Computed values

- La3Rh8In (R3m): r2SCAN free-carrier plasma frequency 3.01 eV, root-mean-square Fermi velocity 2.56 ×10⁵ m/s, ρλ 16.1 ×10⁻¹⁶ Ω m², ωp,min 2.57 eV, largest principal plasma frequency 3.21 eV, figure of merit ρλ along the optimal transport axis 14.5 ×10⁻¹⁶ Ω m²
- NbV2As3 (Pmc2_1): r2SCAN free-carrier plasma frequency 0.94 eV, root-mean-square Fermi velocity 1.80 ×10⁵ m/s, ρλ 107 ×10⁻¹⁶ Ω m², ωp,min 0.77 eV, largest principal plasma frequency 1.04 eV, figure of merit ρλ along the optimal transport axis 90.7 ×10⁻¹⁶ Ω m²
- Pd13As2 (P-1): r2SCAN free-carrier plasma frequency 3.41 eV, root-mean-square Fermi velocity 3.44 ×10⁵ m/s, ρλ 15.9 ×10⁻¹⁶ Ω m², ωp,min 3.30 eV, largest principal plasma frequency 3.61 eV, figure of merit ρλ along the optimal transport axis 14.4 ×10⁻¹⁶ Ω m²
- RhPt3Ge4 (Pm): r2SCAN free-carrier plasma frequency 3.88 eV, root-mean-square Fermi velocity 5.86 ×10⁵ m/s, ρλ 20.7 ×10⁻¹⁶ Ω m², ωp,min 3.51 eV, largest principal plasma frequency 4.50 eV, figure of merit ρλ along the optimal transport axis 17.4 ×10⁻¹⁶ Ω m²
- BaZn2Ge2 (P4/nmm): r2SCAN free-carrier plasma frequency 4.84 eV, root-mean-square Fermi velocity 8.79 ×10⁵ m/s, ρλ 20.6 ×10⁻¹⁶ Ω m², ωp,min 2.06 eV, largest principal plasma frequency 5.75 eV, figure of merit ρλ along the optimal transport axis 15.3 ×10⁻¹⁶ Ω m²
- Zr2RhGa8 (P4/mmm): r2SCAN free-carrier plasma frequency 5.20 eV, root-mean-square Fermi velocity 7.52 ×10⁵ m/s, ρλ 14.5 ×10⁻¹⁶ Ω m², ωp,min 3.75 eV, largest principal plasma frequency 5.79 eV, figure of merit ρλ along the optimal transport axis 11.8 ×10⁻¹⁶ Ω m²
- ScIn (P4/mmm): r2SCAN free-carrier plasma frequency 3.97 eV, root-mean-square Fermi velocity 4.93 ×10⁵ m/s, ρλ 17.3 ×10⁻¹⁶ Ω m², ωp,min 3.80 eV, largest principal plasma frequency 4.05 eV, figure of merit ρλ along the optimal transport axis 16.6 ×10⁻¹⁶ Ω m²
- FeCo2Pt6 (Fmmm): r2SCAN free-carrier plasma frequency 6.39 eV, root-mean-square Fermi velocity 7.09 ×10⁵ m/s, ρλ 9.54 ×10⁻¹⁶ Ω m², ωp,min 5.19 eV, largest principal plasma frequency 6.93 eV, figure of merit ρλ along the optimal transport axis 7.82 ×10⁻¹⁶ Ω m²
- LaY2Sn (P4/mmm): r2SCAN free-carrier plasma frequency 3.56 eV, root-mean-square Fermi velocity 4.01 ×10⁵ m/s, ρλ 16.1 ×10⁻¹⁶ Ω m², ωp,min 3.49 eV, largest principal plasma frequency 3.69 eV, figure of merit ρλ along the optimal transport axis 15.1 ×10⁻¹⁶ Ω m²
- MnNi9Sn2 (P4/mmm): r2SCAN free-carrier plasma frequency 3.28 eV, root-mean-square Fermi velocity 2.77 ×10⁵ m/s, ρλ 16.6 ×10⁻¹⁶ Ω m², ωp,min 3.06 eV, largest principal plasma frequency 3.39 eV, figure of merit ρλ along the optimal transport axis 15.7 ×10⁻¹⁶ Ω m²
- Pd8Sn2As (P4/mmm): r2SCAN free-carrier plasma frequency 3.22 eV, root-mean-square Fermi velocity 3.80 ×10⁵ m/s, ρλ 20.5 ×10⁻¹⁶ Ω m², ωp,min 3.14 eV, largest principal plasma frequency 3.26 eV, figure of merit ρλ along the optimal transport axis 19.8 ×10⁻¹⁶ Ω m²
- TiV2Ru5B2 (P4/mbm): r2SCAN free-carrier plasma frequency 2.35 eV, root-mean-square Fermi velocity 3.33 ×10⁵ m/s, ρλ 31.3 ×10⁻¹⁶ Ω m², ωp,min 1.33 eV, largest principal plasma frequency 3.60 eV, figure of merit ρλ along the optimal transport axis 13.6 ×10⁻¹⁶ Ω m²
- Ta4SnC2As (P-6m2): r2SCAN free-carrier plasma frequency 4.95 eV, root-mean-square Fermi velocity 6.11 ×10⁵ m/s, ρλ 13.5 ×10⁻¹⁶ Ω m², ωp,min 3.75 eV, largest principal plasma frequency 5.45 eV, figure of merit ρλ along the optimal transport axis 11.1 ×10⁻¹⁶ Ω m²
- Sr3NiIn3 (C2/m): r2SCAN free-carrier plasma frequency 3.05 eV, root-mean-square Fermi velocity 4.47 ×10⁵ m/s, ρλ 25.8 ×10⁻¹⁶ Ω m², ωp,min 1.53 eV, largest principal plasma frequency 4.69 eV, figure of merit ρλ along the optimal transport axis 11.9 ×10⁻¹⁶ Ω m²
- SrCa2AlO (P4/mmm): r2SCAN free-carrier plasma frequency 3.03 eV, root-mean-square Fermi velocity 3.96 ×10⁵ m/s, ρλ 23.8 ×10⁻¹⁶ Ω m², ωp,min 1.64 eV, largest principal plasma frequency 3.53 eV, figure of merit ρλ along the optimal transport axis 17.2 ×10⁻¹⁶ Ω m²
- SrMnFeP2 (I-4m2): r2SCAN free-carrier plasma frequency 1.38 eV, root-mean-square Fermi velocity 2.21 ×10⁵ m/s, ρλ 59.3 ×10⁻¹⁶ Ω m², ωp,min 1.36 eV, largest principal plasma frequency 1.39 eV, figure of merit ρλ along the optimal transport axis 55.8 ×10⁻¹⁶ Ω m²
- La2MgNi3P4 (P-4m2): r2SCAN free-carrier plasma frequency 2.70 eV, root-mean-square Fermi velocity 3.94 ×10⁵ m/s, ρλ 28.7 ×10⁻¹⁶ Ω m², ωp,min 2.40 eV, largest principal plasma frequency 2.83 eV, figure of merit ρλ along the optimal transport axis 26.9 ×10⁻¹⁶ Ω m²
- ScNi8P2 (C2/m): r2SCAN free-carrier plasma frequency 3.27 eV, root-mean-square Fermi velocity 2.74 ×10⁵ m/s, ρλ 13.6 ×10⁻¹⁶ Ω m², ωp,min 2.88 eV, largest principal plasma frequency 3.68 eV, figure of merit ρλ along the optimal transport axis 11.2 ×10⁻¹⁶ Ω m²
- Sc2Mg6Zr (P6/mmm): r2SCAN free-carrier plasma frequency 4.21 eV, root-mean-square Fermi velocity 4.28 ×10⁵ m/s, ρλ 12.9 ×10⁻¹⁶ Ω m², ωp,min 3.36 eV, largest principal plasma frequency 5.52 eV, figure of merit ρλ along the optimal transport axis 7.26 ×10⁻¹⁶ Ω m²
- Sc3Co4Al (Pmmm): r2SCAN free-carrier plasma frequency 2.48 eV, root-mean-square Fermi velocity 3.40 ×10⁵ m/s, ρλ 28.9 ×10⁻¹⁶ Ω m², ωp,min 2.30 eV, largest principal plasma frequency 2.81 eV, figure of merit ρλ along the optimal transport axis 21.7 ×10⁻¹⁶ Ω m²
- CoNiIrGa (F-43m): r2SCAN free-carrier plasma frequency 5.11 eV, root-mean-square Fermi velocity 4.97 ×10⁵ m/s, ρλ 12.6 ×10⁻¹⁶ Ω m², spin polarization of the current 84 %
- SrCaAs2 (P-62m): r2SCAN+rVV10 free-carrier plasma frequency 0.27 eV, root-mean-square Fermi velocity 2.42 ×10⁵ m/s, ωp,min 0.14 eV, largest principal plasma frequency 0.42 eV, figure of merit ρλ along the optimal transport axis 914 ×10⁻¹⁶ Ω m²
- SrAgAu2Al2 (P-3m1): r2SCAN free-carrier plasma frequency 5.29 eV, root-mean-square Fermi velocity 9.43 ×10⁵ m/s, ρλ 18.0 ×10⁻¹⁶ Ω m², ωp,min 1.49 eV, largest principal plasma frequency 6.40 eV, figure of merit ρλ along the optimal transport axis 12.5 ×10⁻¹⁶ Ω m²
- CoIrPt2 (R3m): r2SCAN free-carrier plasma frequency 6.16 eV, root-mean-square Fermi velocity 4.05 ×10⁵ m/s, ρλ 6.34 ×10⁻¹⁶ Ω m², ωp,min 2.80 eV, largest principal plasma frequency 7.28 eV, figure of merit ρλ along the optimal transport axis 4.65 ×10⁻¹⁶ Ω m²